compound; symmetry; functional; result
Zn4TeSe3; P-43m; DFT (r2SCAN); effective mass of electrons 0.13 m0
CaZnSn intermetallic; P4/nmm, no. 129; DFT (PBEsol); "frequency of the lowest Γ-point optical mode (negative values denote imaginary frequencies) 56.66 cm^-1; basal-plane ρe-ph at 300 K 34.53 uOhm cm; c-axis electron-phonon resistivity at 300 K 105.7 uOhm cm; electron-phonon coupling strength λ 0.320; electron mean free path at 300 K 8.437 nm"